Simulation summary

- wurtzite AlN with Hf on 6.25% of the cation sites and compensating vacancies on 2.08% of the cation sites, (0001) film at +3% biaxial strain, one quasi-random Al44Hf3N48 cell: DFT-r2SCAN (remark: not checked against measurements) longitudinal sound velocity v_33^D 8.95 km/s
- gas-phase abstraction Ni(acac)2 + OH → Ni(CH3C(O)CHC(CH2)O)(acac) + H2O, acac: acetylacetonate: ωB97X-D3(BJ) r(O–H) for the bond formed in the second product 0.96 Å, second-product Mayer bond order for the newly created O–H bond 1.00, q_Hirshfeld(O) in product 2 -0.33 e